Simulation summary

With DFT-PBEsol, we obtain for HfZr2TiN4 (Cmme, orthorhombic) a formation energy from the elements of -1.90 eV per atom.
With PET-OMat-S (machine-learned potential), we obtain for ZrNiGe2Si2 (C2, monoclinic) a formation energy from the elements of -0.13 eV per atom.
Calculations on Mg2GeO2S2 (Cm) with PBE+D3(BJ) (remark: doubtful: it includes the strain energy of another functional's geometry) yield a formation energy from the elements of -1.53 eV per atom.
With MACE-MPA-0 (machine-learned potential), we obtain for CdHgSeTe (P3m1, trigonal) a formation energy from the elements of -0.38 eV per atom.
With DFT-r2SCAN, we obtain for Zr2NbSnTe8 (P2/m) (remark: doubtful: it includes the strain energy of another functional's geometry) a formation energy from the elements of -0.66 eV per atom.
With MS2, we obtain for CoRu2NiSi4 (Pm, monoclinic) (remark: doubtful: it includes the strain energy of another functional's geometry) a formation energy from the elements of -0.43 eV per atom.
Calculations on Al8C5 (R-3m, rhombohedral) with SevenNet-l3i5 (machine-learned potential) yield a formation energy from the elements of 0.27 eV per atom.
With DFT-PBE, we obtain for Nb2Ru3 (R-3m, rhombohedral) a formation energy from the elements of 0.10 eV per atom.
With PET-OMAD-S+D3(BJ) (machine-learned potential), we obtain for InAlAsSb (Ima2, orthorhombic) (ordered Ima2 structure) a formation energy from the elements of -0.10 eV per atom.
Calculations on SnZnSeTe (P3m1, trigonal) with PET-MAD-S 1.6 (machine-learned potential) yield a formation energy from the elements of -0.38 eV per atom.
With AM05, we obtain for MnPtCo2Ni4 (Pmm2, orthorhombic) (remark: doubtful: it includes the strain energy of another functional's geometry) a formation energy from the elements of -0.01 eV per atom.
With PET-OMAD-S (machine-learned potential), we obtain for GeSb2Se4 (R3m, rhombohedral) (remark: doubtful: it includes the strain energy of another functional's geometry) a formation energy from the elements of -0.21 eV per atom.
Calculations on Li2SbNbO6 (R3, rhombohedral) with DFT-PBE yield a formation energy from the elements of -2.14 eV per atom.
Calculations on CsCeO2 (P4/mmm, tetragonal) with DFT (LDA) yield a formation energy from the elements of -2.57 eV per atom.
Calculations on Cs2Co3TiF12 (C2/m, monoclinic) with PBE+U yield a formation energy from the elements of -2.94 eV per atom.
Calculations on Sc2In2AlGaN6 (Cm, monoclinic) with PET-OMat-S (machine-learned potential) yield a formation energy from the elements of -0.86 eV per atom.
With DFT-PBE, we obtain for pre-perovskite PbTiO3 (I4/m) a formation energy from the elements of -2.34 eV per atom. Experimentally, PbTiO3 (tetragonal, P4mm) has a formation enthalpy of -1145.2 kJ/mol (298 K).
With DFT-PBE, we obtain for CuBiO2 (P4mm, tetragonal) a formation energy from the elements of -0.68 eV per atom.
With DFT-PBE, we obtain for FeCo2Ni (Pmmm, orthorhombic) (remark: doubtful: it includes the strain energy of another functional's geometry) a formation energy from the elements of 0.03 eV per atom.
With rVV10, we obtain for CdSn3O4 (P4mm, tetragonal) a formation energy from the elements of -1.26 eV per atom.
Calculations on a 2D form of Sn2SeTe3 with DFT-r2SCAN (remark: doubtful: it includes the strain energy of another functional's geometry) yield a formation energy from the elements of -0.11 eV per atom.
With AM05, we obtain for SrAl2ZrO6 (I-42m, tetragonal) (remark: doubtful: it includes the strain energy of another functional's geometry) a formation energy from the elements of -3.06 eV per atom.
Calculations on TaWMo2P4 (Amm2, orthorhombic) with DFT-r2SCAN yield a formation energy from the elements of -0.70 eV per atom.
Calculations on GeSi3O8 (P2/m) with PBE+D3 (remark: doubtful: it includes the strain energy of another functional's geometry) yield a formation energy from the elements of -2.37 eV per atom.